{"compound": "ScMgZr2", "space_group": "P4/mmm", "method": "DFT (r2SCAN)", "number of interstitial electrons per formula unit": 0.04}
{"compound": "Y3PtO", "space_group": "Cmcm", "method": "DFT (r2SCAN)", "number of interstitial electrons per formula unit": 0.13}
{"compound": "Ce8C4O3", "space_group": "C2/m", "method": "DFT (r2SCAN)", "number of interstitial electrons per formula unit": 0.08}